Simulation summary

DFT-PBEsol predicts that Mn substituting for Mg in MgZr3Ti2 (P4/mmm) (1 in 4) has a substitution energy of 1.11 eV.